Ir(EtCp)(cod) adsorbed on Ir(111) precovered with 0.6 (EtCp) per nm², 1.61 nm² cell, cod: 1,5-cyclooctadiene by r2SCAN+rVV10//rev-vdW-DF2 (remark: the same calculation in rev-vdW-DF2 missed its lab check on clean surfaces; it binds differently on the clean surface) → ΔΔE_ads vs. clean surface (positive = weaker binding) 0.08 eV
Ti(cyclo[CCHCHCHCH]) adsorbed on Si-terminated C54-TiSi2(111) precovered with 2.2 Ti(Cp) per nm², 1.82 nm² cell by r2SCAN+rVV10//rev-vdW-DF2 (remark: the same calculation in rev-vdW-DF2 missed its lab check on clean surfaces; the clean surface's cell may differ in width) → ΔΔE_ads vs. clean surface (positive = weaker binding) 0.75 eV
SiH₃ coadsorbed with acac on Ru(0001) (acac preadsorbed at 2.5 nm⁻²), 1.59 nm² cell, acac: acetylacetonate by rev-vdW-DF2 (remark: this method missed its lab check on clean surfaces; the clean surface's cell may differ in width) → ΔΔE_ads vs. clean surface (positive = weaker binding) 0.39 eV
Zn(C₂H₅)₂ on Mo(110) with 8.0 preadsorbed Cl atoms per nm², lateral cell area: 1.12 nm² by r2SCAN+rVV10//rev-vdW-DF2 (remark: the same calculation in rev-vdW-DF2 missed its lab check on clean surfaces; the layer rearranges into a higher form than its reference, and a lower one may exist; an adsorbed state may be short-lived; it may split as it lands) → ΔΔE_ads vs. clean surface (positive = weaker binding) 1.10 eV
HI adsorbed on Al-terminated θ-CuAl2(001) precovered with 13.7 O per nm², 1.46 nm² cell by rev-vdW-DF2 (remark: this method missed its lab check on clean surfaces; the surface itself rearranges; the layer rearranges into a lower form than its reference; an adsorbed state may be short-lived; the layer has a lower arrangement that the search missed; may include a further rebuilding of the surface; it binds differently on the clean surface) → ΔΔE_ads vs. clean surface (positive = weaker binding) 0.40 eV
adsorbed SiH₃Cl on tetragonal MoSi₂(112) (Si termination, 12.1 O/nm² preadsorbed), lateral cell area: 1.24 nm² by optB88-vdW//rev-vdW-DF2 (remark: the same calculation in rev-vdW-DF2 missed its lab check on clean surfaces; the surface itself rearranges; the layer has a lower arrangement that the search missed; may include a further rebuilding of the surface; it binds differently on the clean surface) → ΔΔE_ads vs. clean surface (positive = weaker binding) -0.26 eV
PF3 adsorbed on Al/Ni-terminated NiAl(110) precovered with 4.9 Al(CH3) per nm², 1.64 nm² cell by RPBE//rev-vdW-DF2 (remark: the same calculation in rev-vdW-DF2 missed its lab check on clean surfaces; the clean surface's cell may differ in width) → ΔΔE_ads vs. clean surface (positive = weaker binding) 0.24 eV
O₂ on Rh(211) with 16.9 preadsorbed O atoms per nm², lateral cell area: 1.07 nm² by RPBE//rev-vdW-DF2 (remark: the same calculation in rev-vdW-DF2 missed its lab check on clean surfaces; the surface itself rearranges; the layer rearranges into a higher form than its reference, and a lower one may exist; an adsorbed state may be short-lived; it may split as it lands; the layer has a lower arrangement that the search missed; may include a further rebuilding of the surface; the layer is metastable) → ΔΔE_ads vs. clean surface (positive = weaker binding) 1.69 eV